[LAK with a full core hole on r2SCAN geometries] amorphous indium gallium zinc oxide with an atomic ratio of In:Ga:Zn = 10:1:1, O atom (neighbours Zn at 1.93 Å (which has 4 O), In at 2.05 Å (5 O), In at 2.08 Å (6 O)), defect-free, melt-quenched sample 1, broadened by 1 eV, energy scale aligned to the experimental peak of ZnO (remark: not checked against measurements; a learned potential made the glass): O K-edge σ_abs at peak 1 of 3 = 1.00 Mb, oxygen K-edge photoabsorption cross section at peak 2 of 3 = 0.78 Mb, σ_abs at the 3rd of 3 O K-edge peaks = 0.73 Mb
[optB88-vdW//rev-vdW-DF2] CO-precovered Rh(111) (9.9 CO per nm²) with adsorbed CH3CH2O, slab area 1.01 × 10⁻¹⁴ cm² per cell (remark: the same calculation in rev-vdW-DF2 missed its lab check on clean surfaces): ΔE_form with CH4, H2O and H2 gases as the energy reference = 1.54 eV, ΔE_ads relative to the clean surface (positive = weaker adsorption) = 0.44 eV
[r2SCAN+rVV10] HCl adsorption on the bare tetragonal-phase SrTiO3(001) slab, SrO termination, adsorbed as the whole molecule, 0.83 per square nanometre (remark: the real surface's reconstruction is left out; at best metastable, as a reacted form is lower in r2SCAN+rVV10): minimum Cl-Sr distance between adsorbate Cl and surface Sr = 3.37 Å, largest Δr(Cl–H) upon adsorption = 0.013 Å
[transition-state theory on ωB97M(2)//PBE0-D3(BJ)] gas-phase reaction RuHF4 → RuF3 + HF (remark: not checked against measurements; a lower saddle may have been missed): log10 k_uni (s⁻¹) in the high-pressure limit at 200 °C = 6.4, log10 k_uni (s⁻¹) in the high-pressure limit at 300 °C = 7.7, log10 k_uni (s⁻¹) in the high-pressure limit at 400 °C = 8.6
[rev-vdW-DF2//r2SCAN+rVV10] amorphous Al2O3 with 7.2 OH per nm², WCl5 adsorbed on a full inhibitor layer of bis(dimethylamino)dimethylsilane (bound by SiMe2(NMe2)2 + H* → SiC4H12N* + C2H7N; 1.8 per nm²), less one molecule per cell,, 1.11 nm² cell (remark: not checked against measurements; includes a rearrangement of the surface; one patch of a glass that a learned potential made; the slab has a lower form): non-dissociative adsorption energy (negative if bound) = -1.68 eV
[r2SCAN-D4//ωB97X-D3(BJ)] the gas-phase ion-pair formation e⁻ + ZrF4(NH3) → ZrF4⁻ + NH3⁺ + e⁻ (remark: not checked against measurements): thermodynamic threshold (T = 0 K) = 10.29 eV
[rev-vdW-DF2] NiSi (Pnma), (101) surface, outer planes as cut: Si/Si/Ni2/Ni at depths of 0.0/0.6/0.8/2.2 Å, axes: 5.2 × 3.4 × 5.6 Å (remark: not checked against measurements): surface energy = 2.00 J m⁻²
[r2SCAN+rVV10] NO substituting for S in freestanding monolayer 2H-MoS2 (remark: the same atoms are lower as another defect; not checked against measurements): formation energy when neutral (from N2 gas, O2 gas and α-S) = 1.27 eV
[r2SCAN+rVV10] Sc-substituted Pbca ZrO2 (antipolar orthorhombic), Sc/(all cations) = 6.25%, compensating O vacancy site fraction = 1.56%, Zr30Sc2O63 SQS supercell, one configuration, matched to the polar phase's (111) plane at +1% biaxial strain, own lowest-energy orientation (remark: not checked against measurements): calculated band gap (counting any defect levels) = 3.90 eV
[ωB97M-V//ωB97X-D3(BJ)] gaseous Xe, name: xenon atom (remark: not checked against measurements): adiabatic ionization energy (AIE) = 11.92 eV
[DD-RSH-CAM] monoclinic HfO2 (P21/c), Re on Hf's site (remark: spin-orbit coupling matters here, and is left out; less sure for a partly filled d or f shell): acceptor ionization energy (0/1−) = 5.39 eV, (0/1−) acceptor level below the conduction band = 1.39 eV, (1−/3−) transition level above the valence band = 5.97 eV, (1−/3−) transition level below the conduction band = 0.82 eV
[DFT (PBEsol)] anatase cell of 8 TiO2 units in which aluminum replaces 2 of the titanium atoms and 1 oxygen atom is missing, lowest arrangement found, (101) film at 0% biaxial strain, space group P-1 (remark: not checked against measurements; the anatase cell is partly reconstructed; for one orientation of the dopants): strain energy relative to the unstrained cell = 0.0 meV per formula unit, mean in-plane stress (positive for tension) = 0.0 GPa
[ωB97M-V/C-PCM//B3LYP-D4 with no outer waters] aqueous half-reaction [VOF3(HF)(H2O)] + H⁺ + e⁻ ⇌ [VF4(H2O)2] (remark: the same calculation in ωB97M-V/SMD missed its lab check): standard reduction potential E° versus the standard hydrogen electrode = 1.38 V
[RPBE//r2SCAN+rVV10] ZnF2(110), reaction ZnH* + F* + SiH4(g) → ZnH2* + SiH3F(g) at a top Zn atom (originally bonded to 5 F), periodic surface cell, 1.65 nm² in area (remark: not checked against measurements; a state may be metastable): ligand-uptake reaction energy = -0.04 eV
[DFT-LDA] polar orthorhombic (Pca21) HfO2 with Ca on 6.25% of the cation sites and compensating vacancies on 3.12% of the O sites, single-domain (001) epitaxial film at -2% in-plane biaxial strain, single Hf30Ca2O62 SQS, 1 ∥ long axis, 3 ∥ polarization defined relative to the fluorite phase (remark: not checked against measurements): elastic stiffness coefficient c44 (Voigt notation) = 90 GPa, elastic stiffness coefficient c55 (Voigt notation) = 91 GPa, elastic stiffness coefficient c66 (Voigt notation) = 128 GPa
[RPBE//rev-vdW-DF2] surface reaction Al(CH3)3Cl_ads → Al(CH3)3_ads + Cl_ads on RhAl(110), Al/Rh termination (remark: this method puts whole depositions too far uphill; a pose with a barely broken bond is lower): energy change of the surface reaction, each species adsorbed on its own = -0.56 eV
[HSE06 hybrid DFT] diamond cubic silicon, complex formed by a substitutional Ge impurity and a C interstitial, charge -1, spin 1/2, about Cs symmetry, nucleus: Si with 4 Si at 2.36 to 2.43 Å, 5.72 Å from the atom with the most spin: ∫(ρ↑ − ρ↓) dV over the atom's Voronoi cell = 0.038 electrons, PAW-sphere s spin population of the atom = 0.008 electrons, p-projected spin magnetization within the atom's PAW sphere = 0.012 electrons
[HSE06 on r2SCAN geometries] amorphous Ga-Zn-O with Ga:Zn = 1:1, O atom (neighbours Ga at 1.85 Å (which has 4 O), Zn at 1.93 Å (3 O), Zn at 2.07 Å (4 O), Zn at 2.14 Å (4 O); 2.88 Å from the defect) at interstitial H (charge 0; as H on metal; nearest metals Zn at 1.7 Å, Zn at 1.9 Å, Ga at 3.1 Å, Zn at 3.4 Å and Ga at 3.6 Å) (remark: a learned potential made the glass; the structure isn't a minimum in HSE06; this form is never the stable one in HSE06): ¹⁷O isotropic hfcc = -12.4 MHz, smallest-magnitude principal value of the ¹⁷O hyperfine tensor = -3.2 MHz, ¹⁷O hyperfine principal value (intermediate in magnitude) = -3.4 MHz, oxygen-17 principal hyperfine parameter A of largest magnitude = -30.5 MHz
[dielectric-dependent range-separated hybrid r2SCAN] P on B's site in free-standing monolayer h-BN (remark: the conduction band edge is a weakly bound state; such values missed their lab check): donor ionization energy (1+/0) = 5.89 eV
[PBE0-D3(BJ)//ωB97X-D3(BJ)] gas-phase dissociative electron attachment e⁻ + Ge(OH)(OiPr) → Ge(OiPr) + OH⁻ (remark: not checked against measurements): thermodynamic threshold (T = 0 K) = 2.80 eV
[ωB97M(2)//PBE0-D3(BJ)] gas-phase reaction Sc2(N(CH3)2)6 → 2 Sc(N(CH3)2)3 (remark: not checked against measurements): dissociation enthalpy ΔH_diss at 298 K = 262.3 kJ mol⁻¹
[LAK on r2SCAN geometries] amorphous In-Ga-Zn oxide (In:Ga:Zn = 1:1:4), In atom (bonded to 6 O; to 5 O without the defect; 1.85 Å from the defect) at an O vacancy (charge +2; the missing O was bonded to 2 In, 1 Ga and 1 Zn; nearest metals In at 1.9 Å, Zn at 2.0 Å, Ga at 2.4 Å, In at 2.6 Å and Zn at 3.2 Å) (remark: such values missed their lab check, which had only other elements; a learned potential made the glass): ¹¹⁵In quadrupole coupling C_Q (eQV_zz/h) = 207 MHz
[HSE06 hybrid DFT] HfO2/nitrided SiO2 on Si(001), N atom (bonded to 1 Si at 1.69 Å and 3 Hf at 2.05 to 2.65 Å; 0.4 Å into the amorphous SiO2 from the SiO2/HfO2 interface nearest the channel's lower face) in a stack (remark: one small model of the interface): N IAO charge (ground state) = -1.03 e
[PBEsol on rescaled r2SCAN geometries] titanium trialuminide (Al3Ti) (I4/mmm), free-standing (112) nanofilm (thickness 0.69 nm), D022 structure, 3 atomic layers, 300 K, current along [1-10] (remark: not checked against measurements; functionals differ widely on its moments): ballistic conductance per unit width at E − E_F = -0.2 eV = 4.64 G₀/nm, ballistic conductance per unit width at E − E_F = -0.1 eV = 5.06 G₀/nm, ballistic conductance per unit width at E − E_F = +0.1 eV = 4.14 G₀/nm, ballistic conductance per unit width at E − E_F = +0.2 eV = 3.17 G₀/nm